DFT results

Formula; Space group; Case; Theory; Remark; Result
gas-phase dissociative ionization e⁻ + Te(tBu)F → TeF⁺ + tBu + 2 e⁻; -; -; PBE0-D3(BJ)//ωB97X-D3(BJ); not checked against measurements; thermochemical threshold Eth(0 K) 11.19 eV
reaction H2* + F* → HF* + H* on Ru/Si-terminated CsCl-type RuSi(110); -; -; optB88-vdW//rev-vdW-DF2; not checked against measurements; reaction energy with each species adsorbed separately 0.87 eV
rhodium; No. 225; free-standing 1.71 nm thick (100) film, 9 atomic layers thick, [001] transport direction, T = 300 K; r2SCAN; not checked against measurements; "ballistic conductance per unit width G/W 40.5 G₀/nm; ballistic conductance per unit cross-sectional area 1.83 ×10¹⁵ S/m²; ballistic conductance per area normalized to the bulk value 0.771; bulk-normalized conductivity (CRTA, same τ as bulk) 0.596"
amorphous InGaZnO4 quenched at 270 K/ps; -; "metal with a share of the trapped electrons at interstitial H (charge -1; with two electrons trapped on metals)"; LAK on r2SCAN geometries; "such values missed their lab check, which had only other elements; a learned potential made the glass; some sites may ionize in a larger cell; some sites aren't minima in HSE06; some sites include a lasting rearrangement of the glass; most sites are probably less stable than at charge +1"; mean magnitude of the ¹¹⁵In quadrupolar coupling constant C_Q over the 4 sites coordinated by 5 O 249 MHz